DFT results

Task: estimate the MACE-MPA-0 (machine-learned potential) result for MgHfPt4Zn2 in P4/mmm.
Answer: second-order elastic constant C11 266.9 GPa, second-order elastic constant C12 81.74 GPa, second-order elastic constant C13 132.3 GPa, second-order elastic constant C33 290.3 GPa and second-order elastic constant C44 66.69 GPa

Task: estimate the hybrid DFT (HSE06) result for PtPb2 in Fm-3m, #225 (remark: without LO-TO splitting).
Answer: ω_max(Γ) 102 cm-1

Q: What does DFT (PBEsol) give for InAl2P2Bi in Cm, #8?
A: The electron effective mass is 0.07 m_0.

Task: estimate the evGW0@PBEsol result for Cs2NaLiZn2Se4 in C222, #21.
Answer: computed direct band gap 3.084 eV

Task: estimate the DFT (r2SCAN) result for LaYOs4 in F-43m, #216.
Answer: ΔEf -0.13 eV/atom

Q: What does evGW@r2SCAN give for Ba4SbCl5 in Immm, #71?
A: The computed direct band gap is 3.113 eV.

Task: estimate the HISS+SOC result for WRuN2 in P3m1 (remark: doubtful: it relaxed to a cell whose proportions differ from the given one's by over 8%).
Answer: average DOS within approximately ±0.2 eV of the Fermi level 0.237 states/eV per atom and Fermi-surface average of vF 5.020 10⁵ m/s

Q: What does DFT (PBEsol) give for Nd2PSb in P4/mmm, #123 (remark: not the ground state)?
A: The cell volume per atom is 27.8 Å3/atom.

Q: What does PET-MAD-S 1.6+D3(BJ) (machine-learned potential) give for ZrSn2S3Se3 in P3m1, #156 (-0.75% [11-20] uniaxial strain) (remark: without LO-TO splitting)?
A: The ω_max(Γ) is 338 cm-1.

Task: estimate the DFT-LDA result for Mg3Cu3S4Te2 in P3m1, #156.
Answer: computed energy gap 0.00 eV

Task: estimate the DFT (PBEsol) result for Nb4VCN4 in P-6m2 (remark: without LO-TO splitting).
Answer: ω_max(Γ) 698 cm-1

Q: What does Stillinger-Weber (force field) give for HgZn3STe3 in P3m1 (+2.4% biaxial strain in the (10-10) plane, other dimensions held)?
A: The minimum optical phonon frequency ω_min at the Γ point (imaginary modes negative) is 36.75 cm-1.

Q: What does r2SCAN+D3(BJ)-ATM give for Ba2GaTaO6 in Fm-3m, #225 (constrained to the Ba2InTaO6 lattice)?
A: The minimum optical phonon frequency ω_min at the Γ point (imaginary modes negative) is 76.53 cm-1, the mean clamped-ion dielectric constant is 4.559, the polarization-averaged long-wavelength refractive index is 2.135 and the birefringence Δn (ne − no) is 0.000.

Task: estimate the WC result for Cs2Rb2Li2BiSb in Pm, #6 (remark: doubtful).
Answer: directional harmonic mean hole mass ⟨1/mh*⟩⁻¹ 1.778 m_0

Q: What does HISS give for MgPd2Ga in P4/mmm, #123 (remark: doubtful: it relaxed to a cell whose proportions differ from the given one's by over 8%)?
A: The bulk modulus B0 is 132 GPa.

Task: estimate the DFT (PBEsol) result for ZrAg5O3 in P31m, #157.
Answer: ΔEf -0.79 eV/atom

Task: estimate the DFT (PBEsol) result for TiSiC2 in P3m1, #156.
Answer: directional harmonic mean hole mass ⟨1/mh*⟩⁻¹ 0.323 m_0, GH 77.65 GPa, Young's modulus (Voigt–Reuss–Hill average) 203.6 GPa, second-order elastic constant C11 347.6 GPa and second-order elastic constant C12 133.9 GPa

Q: What does AM05 give for Sc3Ni2Zn in P4/mmm, #123 ((100) plane strained biaxially by +2.4%)?
A: The computed energy gap is 0.00 eV.

Q: What does DFT (r2SCAN) give for Ru7Al in P-6m2, #187?
A: The cell volume per atom is 13.5 Å3/atom.

Task: estimate the DFT (PBEsol) result for Cd2I3Cl3 in C2, #5.
Answer: directional harmonic mean hole mass ⟨1/mh*⟩⁻¹ 1.340 m_0 and highest phonon frequency at q = 0 for the cell used in the calculation 259.4 cm-1

Q: What does HSEsol give for TiIr4Al5 in P4/mmm, #123?
A: The average DOS within approximately ±0.2 eV of the Fermi level is 0.196 states/eV per atom.

Q: What does SevenNet-l3i5 (machine-learned potential) give for FeB-type TiSi ((001) plane strained biaxially by +0.5%)?
A: The minimum optical phonon frequency ω_min at the Γ point (imaginary modes negative) is 157.3 cm-1.

Task: estimate the OFR2 result for Sr2CuGe in Amm2 (remark: doubtful: it includes the strain energy of another functional's geometry).
Answer: ΔEf -0.36 eV/atom

Task: estimate the HSE12 result for ZnCd2O3 in Cc, #9.
Answer: computed direct band gap 1.695 eV

Q: What does hybrid DFT (HSE06) give for InTiGa2 in P4/mmm (remark: without LO-TO splitting)?
A: The ω_max(Γ) is 222 cm-1.

Q: What does hybrid DFT (HSE06) give for ZnSbAs2 in Cm (remark: doubtful)?
A: The Fermi-surface average of vF is 8.720 10⁵ m/s.

Q: What does TM give for TlInSeI6 in I-4, #82?
A: The cell volume per atom is 36.8 Å3/atom.

Q: What does DFT (PBEsol) give for SrZrO3 in R-3?
A: The εs is 14.2.
Experiment gives SrZrO3 (Pnma) a static permittivity of 30 (ceramic, at 7 GHz).

Q: What does PET-OMat-S (machine-learned potential) give for Zr2TiC3 in I4/mmm?
A: The ΔEf is -0.83 eV/atom.

Q: What does PET-OMAD-S (machine-learned potential) give for SrTaP2O8 in C2/m, #12 (+2% biaxial strain in (001), no Poisson relaxation) (remark: without LO-TO splitting)?
A: The ω_max(Γ) is 1154 cm-1.

Q: What does PBEsol+D3 give for KNa2P in Fm-3m, #225?
A: The ΔEf is -0.33 eV/atom.

Q: What does hybrid DFT (HSE06) give for Hf4RhGa in P4/mmm, #123?
A: The ΔEf is -0.56 eV/atom.